Compound & System & Functional & Remark & Soft-mode frequency ω$_s$ in the a direction [cm-1] & ω$_{soft}$ (E ∥ b) [cm-1] & Frequency of the soft mode polarized along c [cm-1] & Soft-mode fraction of the ionic dielectric constant along a & Soft-mode fraction of the ionic dielectric constant along b & Soft-mode dielectric strength normalised to the sum over all polar phonons (E ∥ c) \\
\hline
rutile-type TiO$_2$ with 2 substitutional Er on the Ti sublattice and 1 vacancy on the O sublattice per 16-formula-unit cell & most stable of the configurations tested, unstressed P1 structure, axes as in ideal rutile with a ≤ b & DFT (LDA) & the same calculation in r2SCAN+rVV10 missed its lab check; the rutile cell can't hold a distortion that may lower it; the cell is polar, so this may be a frozen ferroelectric's response; undoped rutile TiO2 comes out much too soft & 52 & 144 & 52 & 0.14 & 0.09 & 0.56 \\